## orthorhombic Na3ReO2N2 (Fmm2)
an optimally tuned hybrid (PBE-based) results
tuned short-range Hartree–Fock exchange fraction: 27.3 %
Wannier spread Ω of the orbital used for tuning: 3.71 Å²

## orthorhombic LiRh3 (Imm2)
r2SCAN meta-GGA results
average volume per atom: 13 Å^3/atom

## tetragonal YNiC (P42/mmc)
r2SCAN meta-GGA results
fully quasi-harmonic mean linear thermal expansivity at T = 300 K computed with r2SCAN: 6.3 10⁻⁶/K
degree of cancellation of the positive CTE contribution by negative thermal expansion (NTE) modes at T = 300 K, calculated with r2SCAN: 0.0 %

## Na3Hg6Sn4F23 (Cm)
r²SCAN with independent particles and HSE06's gap, where absorption reaches 1 per μm results
remark: by direct transitions alone, 0.18 eV above the indirect gap
absorption onset (α = 1 μm⁻¹): 3.62 eV

## hexagonal Hg2NBr
Boltzmann equation in r²SCAN+rVV10 results
mean κ_lat at T = 300 K obtained by solving the phonon Boltzmann equation with r2SCAN force constants: 2.11 W m⁻¹ K⁻¹

## tetragonal CaBeGe (P4/nmm)
r²SCAN+rVV10 results
net magnetization: 0.0 μB per atom

## orthorhombic BaYCuSe3 (Cmcm)
r²SCAN+rVV10 results
electron DOS mass: 0.64 m₀
effective electron mass mn* in the direction of lowest mass: 0.34 m₀
electron effective mass in the heaviest direction: 0.92 m₀
interband spacing to the next-higher band at the electron band edge: 0.77 eV
valence-band DOS effective mass: 0.81 m₀
minimum eigenvalue of the hole effective-mass tensor: 0.40 m₀

## monoclinic Na2Ag3Sb5Te10 (C2/m), temperature: 600
self-consistent phonons (a learned potential corrected by r²SCAN, on DFT's structure as the potential relaxed it when warm) results
static frequency of the softest supercell mode at 600 K from SCPH with an r2SCAN-corrected MLIP: -22 cm^-1
lowest static phonon frequency among unit-cell-doubling modes at 600 K from SCPH using an r²SCAN-corrected interatomic potential: -22 cm^-1
static ω(Γ) of the lowest optical branch at T = 600 K (SCPH, ML potential corrected to r2SCAN): -9 cm^-1
σ^A (600 K, SCPH, r²SCAN-corrected ML potential): 0.57
degree of anharmonicity σ at 600 K from SCPH with a machine-learned potential corrected to r2SCAN, neglecting zero-point vibrations: 0.56

## tetragonal Rb4PdS (I41/amd)
r²SCAN+rVV10 results
net magnetization: 0.0 μB per atom

## tetragonal V2Pd2Ga (I4/mmm)
DFT (PBE) results
D_calc: 8.87 g/cm3
energy above the lowest-energy combination of other phases: 91 meV per atom
cohesive energy per atom: 4.45 eV per atom
total DOS at the Fermi energy: 0.86 per eV per atom

## orthorhombic Sc2SnSe4 (Pnma)
r2SCAN meta-GGA results
ε∞: 10.53

## hexagonal Nb2PdAl3 (P63/mmc)
r²SCAN+rVV10 results
spectral width of the hyperbolic region: 0.00 eV
C*ab: 2
L* value: 78
a*: -1
yellowness (b*): 2
lowest plasma energy ħω_p over all polarisations: 2.19 eV

## Mg2RhSb (F-43m)
r2SCAN meta-GGA results
E_f: -0.3 eV per atom

## hexagonal HgPb3Sn2 (P-62m)
r2SCAN meta-GGA results
calculated band gap: 0.0 eV

## rhombohedral Sr2ThMn2As4 (R-3m)
r2SCAN meta-GGA results
average volume per atom: 26 Å^3/atom

## trigonal Bi4SnTe7 (P-3m1)
r²SCAN+rVV10 results
average volume per atom: 34 Å^3/atom

## orthorhombic Pb2MgF6 (Aea2)
r2SCAN meta-GGA results
average volume per atom: 14 Å^3/atom

## hexagonal NaSrHg2Pb2 (P-6m2)
DFT (PBE) results
E_f: -0.3 eV per atom

## ThRu2Si2 (I4/mmm)
r2SCAN meta-GGA results
average volume per atom: 17 Å^3/atom

## Li2TaVO6 (R3)
HSE06 hybrid DFT results
calculated smallest direct gap: 4.18 eV
D_calc: 5.70 g/cm3

## B2 YRh, wavelength: 1550, thickness: 10
r2SCAN meta-GGA results
yellowness (b*): 15
C*ab: 17
solar absorption efficiency of a flat surface: 40 %
visible light transmittance of a film 10 nm thick: 48 %
spectral width of the hyperbolic region: 0.00 eV
1550 nm reflectivity contrast between light polarizations: 0 points

## trigonal Zr2Tl2Pb5C (P-3m1)
r2SCAN meta-GGA results
spectral width of the hyperbolic region: 0.00 eV
C*ab: 3
L* value: 86
a*: 1
yellowness (b*): -3
lowest plasma energy ħω_p over all polarisations: 2.58 eV

## monoclinic TiNbSe3S3 (Pm)
optB88-vdW results
D_calc: 4.90 g/cm3
total DOS at the Fermi energy: 0.20 per eV per atom

## monoclinic Nd2TiO2Se3 (C2/m)
HSE06 hybrid DFT results
remark: 4f levels left out
calculated smallest direct gap: 0.75 eV